Simulation summary

Calculations on subsurface interstitial C under the Rh(111) surface (1.8 C atoms/nm², most stable site 2.15 to 4.3 Å deep) with RPBE on rescaled rev-vdW-DF2 geometries (remark: the same calculation in rev-vdW-DF2 missed its lab check on pure metals) yield an absorption energy (μ_C = E(CH4) − 2 E(H2), gas-phase references, exothermic negative) of 2.34 eV and an energy relative to adsorbed C of 0.67 eV. Calculations on subsurface interstitial N under the Si-terminated tetragonal MoSi2(112) surface (1.2 N atoms/nm², most stable site up to 2.15 Å deep) with rev-vdW-DF2 (remark: this method missed its lab check on pure metals) yield a ΔE_abs for NH3(g) → N(abs) + 3/2 H2(g) (negative if exothermic) of 1.70 eV and an energy relative to adsorbed N of 1.80 eV. With rev-vdW-DF2, we obtain for Cu(111) with subsurface interstitial Cl (most stable subsurface site at depths of 2.15 to 4.3 Å, 2.0 Cl per nm²) (remark: this method missed its lab check on pure metals; a whole plane shifted sideways, so it may depend on the slab's size; metastable, as a structure with a displaced host atom lies lower) a ΔE_abs = E(host + Cl) + ½ E(H2, gas) − E(host) − E(HCl, gas) of 3.61 eV and an energy relative to adsorbed Cl of 4.75 eV. Calculations on Ir(111) with subsurface interstitial P (most stable subsurface site at depths of 2.15 to 4.3 Å, 1.7 P per nm²) with rev-vdW-DF2 (remark: this method missed its lab check on pure metals; a host atom moved far off its site) yield a ΔE_abs for PH3(g) → P(abs) + 3/2 H2(g) (negative if exothermic) of 2.54 eV and an energy relative to adsorbed P of 4.93 eV.